Computed values

CaP2Zn2 in P-3m1, trigonal, biaxially strained by +2% in the (0001) plane; DFT-LDA; hole conductivity effective mass (directional harmonic mean): 0.235 m_0; energy difference ΔE with respect to the unstrained lattice: 8.168 meV per atom; mean biaxial stress (tension positive): 3.507 GPa
alpha-BeO; AM05; hole conductivity effective mass (directional harmonic mean): 1.036 m_0
Cu3NbSe2S2 in Cmm2, -1% biaxial strain in the (001) plane; DFT-LDA; hole conductivity effective mass (directional harmonic mean): 0.629 m_0
BaPbF2I2 in R-3m; RPBE; hole conductivity effective mass (directional harmonic mean): 2.717 m_0; elastic stiffness constant C11: 30.75 GPa; elastic stiffness constant C12: 18.60 GPa; elastic stiffness constant C13: 4.49 GPa; elastic stiffness constant C33: 8.05 GPa
BiO4Sb in Cmmm, orthorhombic; r2SCAN meta-GGA; hole conductivity effective mass (directional harmonic mean): 0.707 m_0
rhombohedral BaTiO3 in R3m, +0.8% uniaxial strain along [0001]; DFT (PBE) (remark: doubtful); hole conductivity effective mass (directional harmonic mean): 1.796 m_0
fluorite CdF2 in Fm-3m, cubic, under uniaxial strain of -3% in the [110] direction; WC (remark: doubtful); hole conductivity effective mass (directional harmonic mean): 2.763 m_0
AgAlSSe in R3m, rhombohedral; LAK; hole conductivity effective mass (directional harmonic mean): 0.542 m_0
InN3SiZn in Cc, monoclinic, biaxially strained by -1.2% in the (001) plane; r2SCAN meta-GGA; hole conductivity effective mass (directional harmonic mean): 0.808 m_0; energy difference ΔE with respect to the unstrained lattice: 4.271 meV per atom; mean biaxial stress (tension positive): -4.716 GPa
HfO9Pb3Ti2 in Pmm2, orthorhombic; LDA+U (remark: doubtful); hole conductivity effective mass (directional harmonic mean): 0.506 m_0
ordered Sc0.8Al0.2N in R-3m, rhombohedral; DFT (PBE) (remark: doubtful: the gap is so narrow that the bands may be inverted); hole conductivity effective mass (directional harmonic mean): 0.401 m_0
Cu2GaInO4 in P-3m1; r2SCAN meta-GGA (remark: doubtful); hole conductivity effective mass (directional harmonic mean): 3.085 m_0
ordered TlGaS1.5Se0.5 in Pm, monoclinic; DFT (PBE) (remark: doubtful); hole conductivity effective mass (directional harmonic mean): 1.534 m_0
Al2AsGaP2 in P3m1, trigonal; DFT (PBE); hole conductivity effective mass (directional harmonic mean): 0.210 m_0
ordered MgGe0.5Si0.5N2 in Pc, monoclinic, uniaxially strained by +1.6% along [100], zero transverse strain; DFT (PBEsol); hole conductivity effective mass (directional harmonic mean): 1.579 m_0; energy difference ΔE with respect to the unstrained lattice: 2.578 meV per atom; uniaxial stress σ (positive in tension): 4.737 GPa
AlAuC2O6 in R-3, rhombohedral; BLYP (remark: doubtful); hole conductivity effective mass (directional harmonic mean): 3.237 m_0
ordered In0.75Ga0.25Se in Pm, monoclinic; DFT-LDA (remark: doubtful: the gap is so narrow that the bands may be inverted); hole conductivity effective mass (directional harmonic mean): 0.083 m_0
LaNO2Ti in Pmma, orthorhombic, P = 15 GPa; DFT (PBE); hole conductivity effective mass (directional harmonic mean): 0.436 m_0
GeO2Zn in P4mm, tetragonal; rev-vdW-DF2 (remark: doubtful); hole conductivity effective mass (directional harmonic mean): 0.882 m_0
ordered In0.625Al0.375N in P3m1, trigonal; DFT (PBE); hole conductivity effective mass (directional harmonic mean): 0.268 m_0
ordered In0.5GaAl0.5O3 in R3, rhombohedral; DFT (PBE) (remark: doubtful); hole conductivity effective mass (directional harmonic mean): 1.652 m_0
Bi2O2S in I4/mmm, tetragonal; GLLB-SC; hole conductivity effective mass (directional harmonic mean): 0.770 m_0
AlN in F-43m, cubic, biaxially strained by +1% in the (111) plane; WC; hole conductivity effective mass (directional harmonic mean): 0.637 m_0
F5P in P63/mmc, hexagonal; r2SCAN+D3(BJ) (remark: doubtful); hole conductivity effective mass (directional harmonic mean): 7.989 m_0
AlB5N6 in P31m, trigonal; r2SCAN meta-GGA; hole conductivity effective mass (directional harmonic mean): 0.721 m_0
ordered Ge0.4Si0.6 in C2/m, monoclinic, biaxially strained by +1.2% in the (001) plane; GFN1-xTB (tight binding); hole conductivity effective mass (directional harmonic mean): 0.228 m_0; energy difference ΔE with respect to the unstrained lattice: 2.591 meV per atom; mean biaxial stress (tension positive): 1.484 GPa
4H-CSi, biaxially strained by -1% in the (0001) plane; DFT (PBE); hole conductivity effective mass (directional harmonic mean): 0.714 m_0; energy difference ΔE with respect to the unstrained lattice: 3.950 meV per atom; mean biaxial stress (tension positive): -6.064 GPa [lab value: unstrained CSi (4H, P63mc): hole mass = 1 m_e (density-of-states)]
INa in Fm-3m, cubic; DFT (PBE); hole conductivity effective mass (directional harmonic mean): 0.840 m_0
NbO4Y in I-4m2, tetragonal; DFT (PBEsol); hole conductivity effective mass (directional harmonic mean): 2.801 m_0
CdHg4SSe4 in Imm2; mBJ; hole conductivity effective mass (directional harmonic mean): 0.144 m_0
ordered Sn0.5Ge1.5SiN4 in Imm2, orthorhombic; DFT (PBE) (remark: doubtful); hole conductivity effective mass (directional harmonic mean): 0.948 m_0
ordered Ge0.2Si0.8C in R3m, rhombohedral; DFT (PBE); hole conductivity effective mass (directional harmonic mean): 0.512 m_0